We ran r2SCAN+rVV10 with HSE06 band edges on Pm-3m BaSnO3(100) on P-4m2 InGaAs2(001) [zincblende (100)] and found that its valence-band edge of BaSnO3 above that of InGaAs2 is -1.85 eV and its conduction-band edge of BaSnO3 above that of InGaAs2 is 0.178 eV.